Simulation summary

Within r2SCAN, MgZn2Te3 (P3m1) (+1.6% (11-20) biaxial strain) is found to have an out-of-plane strain ε⊥ for the (11-20) orientation of -1.197 %.
Within revTPSS, A15 Cr3Pt (P42/mmc before relaxation) is found to have a theoretical VBM–CBM gap of 0.0 eV.
As measured, HfSiO4 (amorphous) has a band gap of 6.0 eV. Within HSE06, hafnium silicate (P-3m1) is found to have a theoretical VBM–CBM gap of 5.3 eV.
Na3AsS4 (P-421c) was studied in SevenNet-l3i5 (machine-learned potential), where its wavenumber of the lowest-lying optical phonon at the Brillouin zone centre (negative if imaginary) equals 15.51 1/cm.